Computed values

- cubic BAs in F-43m, P on As's site, neutral: PBEsol (partly with r2SCAN force constants) + T-matrix and Boltzmann transport (remark: the same calculation in r2SCAN missed its lab check) lattice thermal conductivity (LTC) with 1 × 10^17 defects/cm^3 at T = 300 K 1240 W m-1 K-1, kL (300 K, defect conc. 1e18 cm⁻³) 1150 W m-1 K-1, κ_lat(300 K) at a defect concentration of 1×10¹⁹ cm⁻³ 720 W m-1 K-1, 300 K lattice thermal conductivity at a defect density of 1E20 cm-3 254 W m-1 K-1, lattice part of the thermal conductivity at 300 K with 1 × 10²¹ defects per cm³ 95.5 W m-1 K-1
- monoclinic zirconium(IV) oxide in P2₁/c, C_O–v_O pair, O site (4 × Zr, 2.15–2.27 Å), q = -2: r²SCAN (remark: such values missed their lab check) initial-state O 1s core-level shift ΔEB with respect to the perfect crystal for the atom at 2.8 Å from the defect centre -0.33 eV, initial-state ΔEB(O 1s), defective minus perfect crystal, for a single atom 2.9 Å from the defect centre (lower signed value of 2 site types there) -0.58 eV, O 1s BE shift vs. defect-free bulk in the initial-state approximation (single atom 2.9 Å from the defect centre, higher-valued of 2 environments at this distance) -0.28 eV, initial-state ΔEB(O 1s), defective minus perfect crystal, for a single atom 3.0 Å from the defect centre (lower signed value of 2 site types there) -0.37 eV, O 1s BE shift vs. defect-free bulk in the initial-state approximation (single atom 3.0 Å from the defect centre, higher-valued of 2 environments at this distance) -0.17 eV, initial-state O 1s core-level shift ΔEB with respect to the perfect crystal for the atom at 3.2 Å from the defect centre -0.39 eV
- amorphous SiO₂ with 4.1 OH/nm², reaction [C4H12NSi]* + Ru(PhEt)(Et-chd) → [C4H12NSi]Ru(PhEt)* + Et-chd (Ru(PhEt)(Et-chd) = (1-ethyl-1,4-cyclohexadiene)(ethylbenzene)ruthenium) at a full inhibitor layer of bis(dimethylamino)dimethylsilane (bound by SiMe2(NMe2)2 + H* → SiC4H12N* + C2H7N; 2.1 per nm²), less one molecule per cell,, at a gas pressure of 10 Pa, in a 1.45 nm² simulation cell: transition-state theory on rev-vdW-DF2//r2SCAN+rVV10 (remark: not checked against measurements; a spectator ligand has slipped on or left its metal; from a constrained structure, not a true saddle; one patch of a glass that a learned potential made; the reference layer relaxed to a lower form; the slab has a lower form; the true top may be higher; with estimated vibrations) common logarithm of the net per-site reaction rate in s⁻¹ at 150 °C, competition from other reactions ignored -35.4, common logarithm of the net per-site reaction rate in s⁻¹ at 250 °C, competition from other reactions ignored -29.1, common logarithm of the net per-site reaction rate in s⁻¹ at 350 °C, competition from other reactions ignored -24.7
- amorphous HfO₂ with 6.7 OH/nm², reaction O-H* + HfCp(OMe)3 → O-Hf(C5H5)(OMe)2* + MeOH (HfCp(OMe)3 = (cyclopentadienyl)trimethoxohafnium) at a full inhibitor layer of bis(dimethylamino)dimethylsilane (bound by SiMe2(NMe2)2 + H* → SiC4H12N* + C2H7N; 1.7 per nm²), cell footprint 1.19 nm²: r2SCAN+rVV10 (remark: includes a rearrangement of the surface; one patch of a glass that a learned potential made) Bader net atomic charge of the reacting H at the saddle point 0.62 e, Bader net atomic charge of the reacting Hf at the saddle point 2.54 e
- low-density non-crystalline InGaZnO₄ (mass density 4.75 g/cm³), O atom (bonded to 2 Ga and 1 Zn; 3.44 Å from the defect) at interstitial H (charge -1; as a hydroxyl; nearest metals Ga at 2.6 Å, In at 2.9 Å, In at 3.0 Å, Ga at 3.8 Å and Zn at 3.8 Å): r²SCAN (remark: not checked against measurements; a learned potential made the glass; metals trap two of the electrons, and in HSE06 such forms are almost never as stable as charge +1; without the cell's charged background, about 0.2 eV higher per unit of positive charge; with the core hole its sign may differ) initial-state ΔBE(O 1s) vs. the O mean in the defect-free film 0.85 eV, defect-induced initial-state shift in the O 1s binding energy of the same atom -0.39 eV
- Si–C scission (cluster: SiF₃-CH₃, model for: low-k SiCOH, etchant: aq. F⁻), 1 further explicit water, etchant at 1 mol/L, associative path: ωB97M-V/SMD//B3LYP-D4 (remark: this method missed its lab check; with so few waters the separated reactants lie too high, so the etchant seems too reactive) Gibbs free energy of activation ΔG‡ at 25 °C for the greatest climb from the reactants or any previously reached minimum 130.7 kJ/mol, log10 of the pseudo-first-order Eyring rate constant per bond in s⁻¹ at 25 °C and 1 mol/L etchant -10.1, Eyring log(k2/M⁻¹ s⁻¹) per bond at 25 °C and infinite dilution -1.9
- interstitial O in amorphous Ga-Zn oxide (Ga:Zn = 1:5), at a site where it rests at charge 0 as a peroxide ion, with O bonded to Ga at 1.93 Å, Zn at 2.03 Å, Zn at 2.18 Å, and O bonded to Zn at 2.07 Å, Ga at 2.25 Å, Fermi level at the conduction band minimum, against ½O2: HSE (remark: a learned potential made the glass; not checked against measurements, and a related check on crystals missed; a single hole may be bound too weakly; one site in one model) formation energy in charge state -1 0.02 eV
- 4H-carborundum in P6₃mc, Ge_Si–O_C pair, 4H polytype, charge 0, on the Si site with 4 C at 1.89 to 1.90 Å and the C site with 4 Si at 1.89 Å: r²SCAN (remark: such values missed their lab check) initial-state C 1s core-level shift ΔEB with respect to the perfect crystal for the atom at 2.4 Å from the defect centre 0.31 eV, initial-state C 1s core-level binding-energy shift relative to the perfect crystal, averaged over 2 atoms 2.8 Å from the defect center -0.07 eV, mean C 1s BE shift vs. defect-free bulk in the initial-state approximation (2 atoms 3.1 Å from the defect centre, lower-valued of 2 groups at this distance) -0.06 eV, initial-state C 1s core-level binding energy shift relative to the pristine crystal, averaged over 2 atoms at 3.1 Å from the defect center (higher value of 2 inequivalent site types at that distance) 0.36 eV, initial-state C 1s core-level shift ΔEB with respect to the perfect crystal for the atom at 3.6 Å from the defect centre 0.30 eV, initial-state C 1s core-level binding-energy shift relative to the perfect crystal, averaged over 2 atoms 3.7 Å from the defect center -0.12 eV
- CH₃CHC(O)CHCCHC* dissociation to CH₂CHC(O)CHCCHC* + H* at the (0001) surface of ruthenium: optB88-vdW//rev-vdW-DF2 (remark: the same calculation in rev-vdW-DF2 missed its lab check) reaction barrier measured from the adsorbed reactant 0.42 eV
- non-crystalline SiO₂ on the (010) plane of beta-phase Ga₂O₃, Si atom (bonded to 4 O at 1.60 to 1.63 Å; 5.1 Å into the amorphous SiO2 from the interface) in a stack: r2SCAN ΔSCF on HSE06 geometries (remark: atoms' shifts narrowly missed their lab check; one small model of the interface; the frozen core made Si's shifts 12% too large in test molecules) Si 2p CLS vs. mean BE inside a-SiO₂ 0.17 eV
- amorphous Ta₂O₅ with 4.7 OH/nm², MoO2Cl2 adsorbed on a full inhibitor layer of aniline (bound by aniline + OH* → C6H6N* + H2O; 3.9 per nm²), cell footprint 1.27 nm²: transition-state theory on r2SCAN+rVV10 (remark: not checked against measurements; one patch of a glass that a learned potential made; the slab has a lower form; with estimated vibrations) base-10 logarithm of the rate constant for desorption of the intact molecule in s⁻¹ at 250 °C 12.6
- the reaction Cu(cod)* → Cu* + cod* on Cu(111), cod: 1,5-cyclooctadiene: rev-vdW-DF2 (remark: this method missed its lab check) reaction barrier measured from the adsorbed reactant 0.90 eV
- As1 Ge1 Se1 in Pnna, Pᵢ center: DD-RSH-CAM (remark: a lower state may be missing; the guest may have taken a host atom's site; a further charge may be stable; this method missed its lab check) upper limit of the stable charge-state range 3 e
- aluminium in Fm3̄m, F-N pair (F off-centre on a vacant Al site and interstitial N), supercell of 108 sites, d(F–N) = 3.16 Å, no host neighbors in common, CN(F–Al) = 3, CN(N–Al) = 3: RPBE on rescaled r2SCAN geometries (remark: not checked against measurements; takes r2SCAN's k-mesh correction, which is too large for this functional; may include binding to the vacancy beside F; the interaction reaches far, so further shells and periodic images may matter) binding energy Eb (positive values indicate an attractive interaction) -0.508 eV
- GaAs in F-43m, slip by 1/6[11-2] on (111), in the glide set, with 10×10²⁰ free electrons per cm³: LDA on r2SCAN geometries (remark: not checked against measurements) unstable stacking fault energy γ_usf with relaxation only normal to the slip plane 1342 mJ/m², generalised stacking fault energy at complete slip, with relaxation restricted to the normal direction 42.0 mJ/m²
- fcc Ir Σ9 (114)[11̄0] symmetrical tilt grain boundary with O impurity, solute at its minimum-energy site, area per solute 1.25 nm²: r²SCAN distance from the O solute to the nearest Ir atom 2.06 Å, O solute charge from Bader analysis -0.91 e, Voronoi cell volume of the O solute 14.2 Å^3